According to r2SCAN meta-GGA, Ni substituting for Ru at the Σ5 (210)[001] symmetric tilt grain boundary in CsCl-type RuAl (substituting for Ru 1.6 Å from the boundary plane, one solute atom per 1.19 nm²) (remark: not checked against measurements) has a segregation energy from a substitutional site in bulk RuAl (negative if bound) of 0.25 eV.